Computed values

Formula; Space group; Case; Functional; Result; observed
MgAg2GeS4; I-4, no. 82; -; r²SCAN; volume 22.3 Å³/atom; -
LiGd; P4/nmm; -; r²SCAN; energy of formation 0.07 eV/atom; -
PdBa2H4; Pnma, no. 62; -; G0W0@r2SCAN; calculated band gap by G0W0 2.56 eV; -
AgCo15B16; Cm, no. 8; -; r²SCAN; net moment 0.00 μB/atom; -
Sn7PbBe8As12P4(032) surface; P1, no. 1; -; r²SCAN; surface energy 0.87 J/m2; -
NaSbTe2; R-3m, no. 166; -; r²SCAN; "density 5.23 g/cm³; energy above competing phases -26 meV/atom; cohesive energy 2.58 eV/atom"; "NaSbTe2 (cubic, Fm-3m): density = 5.24 g/cm³ (calculated from lattice parameters; quenched, metastable)"
NbNi2Al5; I4/mmm; -; r²SCAN; volume 13.8 Å³/atom; -
As2Se3; R-3m, no. 166; start: HSE06; GW (G0W0@HSE06); calculated band gap 0.59 eV; As2Se3 (amorphous): optical gap = 1.76 eV (300 K, liquid quenched)
Zn3LaAs3; Pnma, no. 62; -; r2SCAN+rVV10; "shear modulus 41 GPa; Young's modulus 104 GPa"; -
Sr2PdGe; Amm2; -; r2SCAN+rVV10; volume 28.5 Å³/atom; -
Sr4BiV6MoO22; P1; -; r²SCAN; "density 4.60 g/cm³; energy above competing phases 33 meV/atom; cohesive energy 5.84 eV/atom"; -
TiTe5(100) surface; P2/m, no. 10; -; r2SCAN+rVV10; work function 5.06 eV; -
Ca2O2F2; P-3m1, no. 164; -; r2SCAN+rVV10; "density 3.08 g/cm³; energy above competing phases 100 meV/atom; cohesive energy 5.13 eV/atom"; -
Y3PdP4O16; P1, no. 1; -; r²SCAN; "density 4.53 g/cm³; energy above competing phases 75 meV/atom; cohesive energy 5.91 eV/atom"; -
Zn7Mo; Fm-3m, no. 225; H in an interstitial position (H(i)); r²SCAN; "binding energy of one added H atom -0.37 eV; volume that one added H atom takes up 5.3 Å³; change of the cell's net moment with one H atom added 0.00 μB"; -
IrCu2O6; Pnnm, no. 58; -; r²SCAN; "density 7.35 g/cm³; energy above competing phases 118 meV/atom; cohesive energy 4.12 eV/atom; states at Fermi level 0.51 per eV per atom"; -
ZnRhLa; Pnma, no. 62; -; r2SCAN+rVV10; "shear modulus 28 GPa; Young's modulus 77 GPa"; -
Rh2MgY2; Immm, no. 71; -; r²SCAN; net moment 0.00 μB/atom; -
CdZnTeSe; R3m; -; HSE06; calculated band gap 1.65 eV; -
AlNaTe2; I-42d, no. 122; -; HSE06; "calculated least direct gap 3.09 eV; calculated band gap with spin-orbit coupling 2.91 eV"; -
Al3Ni2Gd(10-11) surface; P6/mmm, no. 191; -; r²SCAN; surface energy 1.89 J/m2; -
AlZnON; Pmc21, no. 26; -; r2SCANh; volume 11.0 Å³/atom; -
Th3YN(100) surface; Pm-3m, no. 221; -; r²SCAN; surface energy 1.12 J/m2; -
Ti5SrO11(011) surface; P21/c, no. 14; -; r²SCAN; surface energy 0.92 J/m2; -
Cd3Te2S; Cc, no. 9; -; r2SCAN+rVV10; energy of formation -0.59 eV/atom; -
In3AsSe6; Cm; -; HSE06+D3; energy of formation -0.50 eV/atom; -
wurtzite InP(10-10) surface; -; -; band alignment in G0W0 (on r2SCAN's bands); "ionisation energy by G0W0 5.95 eV; electron affinity by G0W0 at the most stable face 4.43 eV"; InP (F-43m): ionisation energy = 5.7 eV (photoemission threshold), electron affinity = 4.4 eV (approximate value)
SrGaIrO6; P312; -; HSE06; calculated least direct gap 0.82 eV; -
AuSiP; R3m; -; r²SCAN; bulk modulus 87 GPa; -
CuMnBaAs2; P4/nmm, no. 129; -; r²SCAN; energy of formation -0.80 eV/atom; -
InSiS3; P-31m, no. 162; -; r2SCAN+rVV10; bulk modulus 36 GPa; -
CaAgBi2; P4/nmm; (112) surface; r2SCAN+rVV10; work function 4.05 eV; -